Calculated properties

diamond cubic Si in Fd-3m, C on Si's site next to a vacancy of Si, charge -1, spin 1/2, about Cs symmetry, nucleus: Si with 3 Si at 2.37 to 2.49 Å, 3.66 Å from the atom with the most spin, mean of 2 alike | HSE06 (remark: the isotropic part lacks core polarization) | ²⁹Si HFC Axx (principal value of smallest magnitude): -29.0 MHz | intermediate-magnitude principal value of the ²⁹Si hyperfine tensor: -30.6 MHz | silicon-29 hyperfine interaction along the principal axis of strongest coupling: -35.8 MHz
Al6Re in Cmcm, Re on Al's site, the 8g Al site | r2SCAN + defect scattering theory (remark: not checked against measurements; only the initial slope, as a whole at.% may add far less) | direction-averaged residual resistivity per atomic percent in the dilute limit: 106 μΩ cm per at.% | specific residual resistivity along the a axis (dilute limit): 164 μΩ cm per at.% | Δρ0,b/c in the dilute limit: 81.0 μΩ cm per at.% | specific residual resistivity along the c axis (dilute limit): 74.7 μΩ cm per at.%
amorphous In-Ga-Zn-O (In:Ga:Zn = 10:1:1), O atom (bonded to 3 In; 2.63 Å from the defect) at interstitial H (charge -1; as H on metal; nearest metals In at 1.9 Å, In at 1.9 Å, In at 2.4 Å, Zn at 2.7 Å and In at 3.0 Å) | r2SCAN (remark: not checked against measurements; a learned potential made the glass; usually not the lowest form at this charge; without the cell's charged background, about 0.2 eV higher per unit of positive charge; with the core hole its sign may differ) | O 1s XPS binding energy shift (initial-state approximation) referenced to the mean of all O sites in the defect-free film: -0.07 eV | initial-state contribution to the O 1s binding energy shift, referenced to the same atom with no defect present: 0.25 eV
HfCp2Me2 adsorbed on amorphous SiO2 with 4.1 Si-CH3 per nm², adsorbed as the whole molecule, 0.69 per square nanometre | r2SCAN+rVV10 (remark: one small patch, and a learned potential made the glass) | E_def,surf: 0.01 eV | E_def(adsorbate): 0.01 eV | interaction term of the adsorption energy, with adsorbate and surface in their deformed geometries: -0.61 eV | nonlocal dispersion component of E_ads: -0.39 eV
NH4⁺-assisted Si–O cleavage by aqueous HF2⁻ in the Si(OH)F2-OSi(OH)3 model of SiO2, 1 M pre-complexed etchant, +3 explicit H2O, associative route | r2SCAN-D4/SMD//B3LYP-D4 (remark: this method missed its lab check; the change with temperature is unreliable) | log10 of the per-bond transition state theory rate in s⁻¹ at 80 °C with 1 M preformed etchant complex: 7.8
atomic H/Cu(110), clean surface, adsorbate surface density 0.93 × 10¹⁸ m⁻² | rev-vdW-DF2 | closest bonding distance of adsorbate H to surface Cu: 1.65 Å
tetragonal (P42/nmc) ZrO2 with Sc on 3.12% of the cation sites and Cl on 1.56% of the anion sites, stress-free, one quasi-random Zr31ScO63Cl cell | HSE06 (remark: not checked against measurements; the tetragonal cell is distorted, and is tetragonal only on average) | mean optical dielectric constant: 4.62
N dopant at the O site of amorphous In-Ga-O with cation ratio In:Ga = 2:1, at an O site with original bond lengths of 1.87 and 1.92 Å (Ga–O) and 2.24 Å (In–O) | HSE06 (relaxed in HSE06) (remark: a learned potential made the glass; not checked against measurements, and a related check on crystals missed; one site in one model; may include the glass's own relaxation) | E_CBM - E(+/0): -0.29 eV | E_CBM - E(0/-): 0.94 eV | E(+/-) - E_VBM: 2.23 eV | E(+/0) - E_VBM: 2.84 eV | E(0/-) - E_VBM: 1.61 eV
Nb + Re system (two neutral atoms in free space), lowest-energy state found, zero impact parameter, as a function of c.m. collision energy | scalar-relativistic MP2 (remark: not checked against measurements) | distance of closest approach at 1000 eV: 0.710 Å | distance of closest approach at 3000 eV: 0.523 Å
elementary step AlBr2I* + * → AlBr2* + I* on Al3Ti(110) with Al termination | optB88-vdW//rev-vdW-DF2 (remark: this method puts whole depositions too far uphill) | reaction energy relative to isolated adsorbed species, without coadsorbate interactions: 0.01 eV
zinc-blende GaAs in F-43m, As on Ga's site, charge +1, spin 1/2, about Td symmetry, nucleus: As with 3 Ga at 2.47 to 2.48 Å and 1 As at 2.54 Å, with the most spin, mean of 4 alike | HSE06 (remark: the isotropic part lacks core polarization; in a test radical the isotropic part was over 25% off the all-electron value) | Fermi contact hyperfine constant of ⁷⁵As: 151 MHz | ⁷⁵As anisotropic hyperfine constant b (A∥ = a + 2b): 55.6 MHz
clean Ru(0001) surface, reaction [S]* + Ru(EtCp)2 → EtCp* + [S]Ru(EtCp) (Ru(EtCp)2 = bis(ethylcyclopentadienyl)ruthenium) at a full inhibitor layer of benzenethiol (bound by PhSH → C6H5* + S* + ½ H2; 1.9 per nm²), A = 1.57 nm², P = 10 Pa | transition-state theory on r2SCAN+rVV10 (remark: not checked against measurements; from a constrained structure, not a true saddle; the separated products may be too high; with estimated vibrations) | log10(net TOF / s⁻¹) at 150 °C, without competing reactions: -54.3 | log10(net TOF / s⁻¹) at 250 °C, without competing reactions: -43.3 | log10(net TOF / s⁻¹) at 350 °C, without competing reactions: -35.9